DFT results

r2SCAN+rVV10 run on CaSnTe2 [R-3m], (10-11) surface finished: surface energy = 0.47 J/m2
HSE run on KSrY(BO3)2 [R3m] finished: theoretical least direct gap = 5.38 eV, density = 3.82 g/cm³, energy above competing phases = 16 meV/atom
HSE run on Cu2ScGaO4 [P-3m1, trigonal] finished: formation energy = -1.95 eV/atom
HSE06 with spin-orbit coupling where it matters, over all directions run on Al4Mo2O9 [P-3c1, trigonal], carriers: electrons (remark: without spin-orbit coupling) finished: electron effective mass = 4.55 m_e
r²SCAN run on PtGaSi [F-43m, cubic] finished: shear modulus = 20 GPa, Young's modulus = 57 GPa
r2SCAN+rVV10 run on RbNaAgSbSe4 [I-4], (100) surface finished: ionization potential = 5.44 eV
r²SCAN run on inverse Heusler Fe2CoSi [F-43m] finished: shear modulus = 111 GPa, Young's modulus = 285 GPa
the study of a defect in HSE06 (with r2SCAN's lattice and size correction) run on LiZn2F5 [Cmcm, orthorhombic], indium incorporated on the zinc sublattice finished: dopant donor level below the conduction-band bottom, by HSE06 = 1.35 eV, defect's acceptor level by HSE06, above the valence-band top = 5.22 eV, defect's deepest level by HSE06, from the nearer band edge = 1.35 eV
r2SCAN+rVV10 run on LaReO4(CO3) [Pca21, orthorhombic], (0 1 0) surface finished: ionization potential = 8.32 eV
HSE run on Cu2Th3S7 [P63] finished: theoretical band gap = 1.82 eV
HSE run on K2Sn2O3 [C2/m] finished: theoretical band gap = 1.73 eV
G0W0@r2SCAN run on ZnGaIO6 [P42nm, tetragonal] finished: theoretical band gap by G0W0 = 2.89 eV
r²SCAN run on Ti2V2AlC3 MAX phase(10-10) surface finished: surface energy = 2.21 J/m2
DD-RSH-CAM with spin-orbit coupling run on CaCu2Se2 [P-3m1] finished: theoretical excess of the least direct gap over the band gap by DD-RSH-CAM = 0.00 eV
the study of adsorption in HSE06+D4 (starting from r2SCAN+rVV10's structures) run on AgAlSiTe4 [I-4], (100) surface, slab: large (remark: at this coverage) finished: adsorption energy of H by HSE06+D4 = 0.06 eV
G0W0@r2SCAN run on BaPdSnSe4 [I4/mcm], start: r²SCAN finished: least direct gap by G0W0 from r2SCAN = 2.08 eV, excess of the least direct gap over the band gap by G0W0 from r2SCAN = 0.02 eV
r²SCAN run on CuIr7O17 [P-1, triclinic] finished: density = 10.59 g/cm³, energy above competing phases = 50 meV/atom, cohesive energy = 4.91 eV/atom, states at Fermi level = 0.46 per eV per atom
r²SCAN run on Ti4AgGa7Al4 [Pmmm, orthorhombic] finished: magnetic moment = 0.00 μB/atom
r²SCAN run on Ba2O [P-3m1, trigonal] finished: formation energy = -1.69 eV/atom
r2SCAN+U run on LiBa15GdNi15O32 [P1, triclinic] finished: formation energy = -2.05 eV/atom
r²SCAN run on Mg3Zr4N7 [R3m] finished: density = 5.04 g/cm³, energy above competing phases = 109 meV/atom, cohesive energy = 5.95 eV/atom, states at Fermi level = 0.09 per eV per atom
r²SCAN run on 6H-BaTcO3 [P63/mmc], (10-10) surface finished: surface energy = 1.38 J/m2
DFT-LDA run on SrCa2Cu2ZnSi3(3 1 2) surface [Cmcm, orthorhombic] finished: surface energy = 1.04 J/m2
r2SCAN+rVV10 run on TlTaF8 [P-1, triclinic] finished: magnetic moment = 0.00 μB/atom
r2SCAN+rVV10 run on 6R-TaS2(0001) surface [R3m, rhombohedral] finished: surface energy = 0.21 J/m2
r²SCAN run on Ti4N5 [I4/m] finished: elongation of the equilibrium shape = 1.02, flatness of the equilibrium shape = 1, share of the equilibrium shape on its main form of face = 52 %, mean surface energy of the equilibrium shape = 1.33 J/m², formation energy of a 5 nm particle = -1.606 eV per atom, sphericity of the equilibrium shape = 0.85
r²SCAN run on HgTa2O6 [Pbcn, orthorhombic] finished: volume = 13.0 Å³/atom
r²SCAN run on AlZr6Nb6N15(0 0 1) surface [C2/m, monoclinic] finished: work function = 4.77 eV
r²SCAN run on Cs4MgI6 [R-3c, rhombohedral] finished: formation energy = -1.64 eV/atom
r²SCAN run on Mn3N [P6322], (10-11) surface finished: surface energy = 1.65 J/m2
r2SCAN+rVV10 run on KSc4Zr6C9F2 [R-3m] finished: volume = 13.3 Å³/atom
r2SCAN+rVV10 run on Sn2Te5 [C2/m, monoclinic] finished: volume = 35.0 Å³/atom